Sr2SbBr, (001) film, about 10 Å thick ({100} on the underlying cubic axes) / HISS / ionization potential 4.3 eV
trigonal K2PbSnAs2(11-20) (P3m1), thickness t = 8.4 Å / PBEsol / ionization potential 3.3 eV
Rb2HgGeSe4, (001) surface slab, ~14 Å thick, indexed on the ordered crystal's axes, outermost Se replaced by Te / LDA (remark: doubtful: the cells may differ in a second way, such as a distortion that only some of them made, so their differences needn't come from the stated change) / ionization potential 4.7 eV
monoclinic Rb2CaBr4(010) (C2/m), thickness t = 10.8 Å / HISS / ionization potential 7.2 eV
monoclinic KAsF6(010) (C2/m), thickness t = 7.7 Å / HSE06 / ionization potential 11.5 eV
rhombohedral ScInSe2(11-20) (R-3m), thickness t = 9.6 Å / MS2 / ionization potential 4.1 eV
orthorhombic RbAgO2(100) (Cmcm), thickness t = 4.6 Å / r²SCAN+rVV10 / ionization potential 3.6 eV
ScBiTe3 (R3m), sheet, 1 layer / rVV10 (remark: doubtful) / ionization potential 5.9 eV
monoclinic Sn4Ge4Se5Te3 (Pm), isolated sheet, number of layers: 1 / r²SCAN+rVV10 (remark: doubtful) / ionization potential 4.2 eV
triclinic LaSeO3F(010) (P-1), thickness t = 13.4 Å / PBEsol / ionization potential 5.5 eV
Cd2STe (Pmc21), (010) surface, 22.5 Å film / HISS+SOC / ionization potential 5.9 eV
tetragonal Ag2HgGeTe4(100) (I-42m), thickness t = 9.5 Å / HSE06 / ionization potential 5.7 eV
GeO2 (C2/m), (110) surface, 11.3 Å film / PBEsol / ionization potential 7.2 eV
AsS2, neutral sulfur vacancy (V_S) (next to 1 S) in a sheet, 30 atoms/cell / r²SCAN / ionization potential 5.6 eV
triclinic LiCdBO3(001) (P-1), thickness t = 5.5 Å / r²SCAN+D4 / ionization potential 6.2 eV
orthorhombic In5PAs2Sb2(100) (Imm2), thickness t = 4.4 Å / LDA / ionization potential 5.2 eV
orthorhombic Al3P2Sb(100) (Imm2), thickness t = 12.1 Å / r²SCAN+D4 / ionization potential 5.6 eV
PbTe2 (Pnnm), (001) surface, 9.5 Å film / SCAN / ionization potential 4.6 eV
KBH4 (P42/nmc), (001) surface, 13.0 Å film / LDA / ionization potential 6.7 eV
chalcopyrite Ga2AsSb(110), thickness t = 6.3 Å / r²SCAN / ionization potential 5.0 eV
monoclinic K2HgCl4(010) (C2/m), thickness t = 10.4 Å / LDA / ionization potential 7.2 eV
CsSnF3 (Pnma), (010) surface, 9.0 Å film / PBEsol / ionization potential 5.3 eV
pyrite-type PbO2(001), thickness t = 10.8 Å / HLE17 / ionization potential 9.2 eV
K2CdGeSe4 (I-42m), (100) surface, 11.9 Å film / HSE06 / ionization potential 6.3 eV